Computed values

- Ba2Ti2PN3 [Imma]: DFT-LDA (remark: doubtful: it includes the strain energy of another functional's geometry) energy of mixing from BaTiN2 and BaTiP2 in the P4/nmm structure 103.4 meV/atom